{"formula": "ZnBa3N2O", "sg": "P4/mmm", "case": "(110) surface plane, 14.4-Å-thick slab", "xc": "HSE06", "ionization potential [eV]": 2.81}
{"formula": "Al4GaN5", "sg": "I4/m", "case": "(110) surface plane, 18.3-Å-thick slab", "xc": "vdW-DF3-opt2", "ionization potential [eV]": 5.38}
{"formula": "K5H4F", "sg": "Immm", "case": "(100) surface plane, 3.9-Å-thick slab", "xc": "r2SCAN+rVV10", "ionization potential [eV]": 3.65}
{"formula": "ilmenite-type ZnSnO3", "sg": "R-3", "case": "(10-11) surface, 13.1 Å film", "xc": "HISS", "ionization potential [eV]": 8.55}
{"formula": "AuKBr3", "case": "(100)-cut slab, ~11 Å thick, indexed on the ordered crystal's axes, outermost Br replaced by Cl", "xc": "PBEsol", "ionization potential [eV]": 5.36}
{"formula": "Rb2HOBr", "sg": "P21/m", "case": "(010) surface, 8.8 Å film", "xc": "r2SCAN", "ionization potential [eV]": 4.96}
{"formula": "LaHS2", "sg": "P21/m", "case": "(100) surface, 15.6 Å film", "xc": "HSE06", "ionization potential [eV]": 6.27}
{"formula": "YCuO3", "sg": "Pnma", "case": "(100) surface, 6.2 Å film", "xc": "HSE06", "ionization potential [eV]": 6.87}
{"formula": "InYSe2", "sg": "R3m", "case": "(11-20) surface plane, 6.1-Å-thick slab", "xc": "EV93", "ionization potential [eV]": 4.01}
{"formula": "HgMgS2", "sg": "Pna21", "case": "(010) surface plane, 12.2-Å-thick slab", "xc": "PBEsol", "ionization potential [eV]": 6.13}
{"formula": "AcHO2", "sg": "P21", "case": "(100) surface plane, 4.2-Å-thick slab", "xc": "HISS", "ionization potential [eV]": 5.91}
{"formula": "rock-salt SrS", "sg": "Fm-3m", "case": "(110) surface, 10.6 Å film", "xc": "HISS", "ionization potential [eV]": 4.90}
{"formula": "Ag2CaBa2S4", "sg": "C2/m", "case": "(010) surface plane, 6.1-Å-thick slab", "xc": "HSE06", "ionization potential [eV]": 3.55}
{"formula": "TiZnO3", "sg": "Cmc21", "case": "(010) surface plane, 20.5-Å-thick slab", "xc": "mTASK", "ionization potential [eV]": 5.92}
{"formula": "MoWSSe3", "sg": "P21/m", "case": "2D form, number of layers: 4", "xc": "r2SCAN+D3(BJ)", "ionization potential [eV]": 4.98}
{"formula": "Ag2K2GeS4", "sg": "Fddd", "case": "(001) surface plane, 20.7-Å-thick slab", "xc": "LDA", "ionization potential [eV]": 5.15}
{"formula": "Cd2Pb2S3Te", "sg": "Cm", "case": "(010) surface plane, 8.2-Å-thick slab", "xc": "r2SCAN", "ionization potential [eV]": 5.17}
{"formula": "CsVO3", "sg": "Pbcm", "case": "(010) surface, 6.1 Å film", "xc": "r2SCAN", "ionization potential [eV]": 6.18}
{"formula": "SnMg2SiAs4", "sg": "I-4", "case": "(100) surface plane, 6.0-Å-thick slab", "xc": "PBEsol", "ionization potential [eV]": 5.08}
{"formula": "Pt2TiHfSe8", "sg": "C2", "case": "2D form, number of layers: 2", "xc": "PBEsol", "remark": "doubtful: the cells may differ in a second way, such as a distortion that only some of them made, so their differences needn't come from the stated change", "ionization potential [eV]": 5.45}
{"formula": "InAl4P5", "sg": "I-4", "case": "(100) surface, 4.4 Å film", "xc": "HSE06", "ionization potential [eV]": 6.11}
{"formula": "Sc2CF2", "sg": "P-3m1", "case": "2D form, number of layers: 2", "xc": "r2SCAN+rVV10", "ionization potential [eV]": 5.16}
{"formula": "Bi2Sb2STe5", "sg": "P2/m", "case": "2D form, number of layers: 2", "xc": "LDA", "ionization potential [eV]": 5.06}
{"formula": "SnV2HfS8", "sg": "Pm", "case": "2D form, layer count 1", "xc": "HSE06+D3(BJ)", "ionization potential [eV]": 6.51}
{"formula": "ZrHf3S2Se6", "sg": "Pm", "case": "2D form, layer count 1", "xc": "HSE06+D3", "ionization potential [eV]": 6.25}
{"formula": "Al2Ga3InP6", "sg": "C2", "case": "(100) surface plane, 17.6-Å-thick slab", "xc": "PBEsol+D3(BJ)", "ionization potential [eV]": 5.37}
{"formula": "NaLi2LaP2", "sg": "P-3m1", "case": "(11-20) surface, 10.7 Å film", "xc": "HISS", "ionization potential [eV]": 4.26}
{"formula": "In4CdSb4S", "sg": "R3m", "case": "(11-20) surface plane, 6.8-Å-thick slab", "xc": "SG4", "ionization potential [eV]": 4.67}
{"formula": "Pb2CaTe3", "sg": "Immm", "case": "(010) surface plane, 9.6-Å-thick slab", "xc": "PBEsol", "ionization potential [eV]": 4.49}
{"formula": "BaTiO3", "sg": "P21/m", "case": "(001) surface, 6.3 Å film", "xc": "r2SCAN", "ionization potential [eV]": 5.33}
{"formula": "BiGaO3", "sg": "R-3", "case": "(11-20) surface, 10.3 Å film", "xc": "HSE06", "ionization potential [eV]": 6.82}
{"formula": "GaSrSiH", "sg": "P3m1", "case": "(11-20) surface plane, 8.3-Å-thick slab", "xc": "TASK", "ionization potential [eV]": 3.88}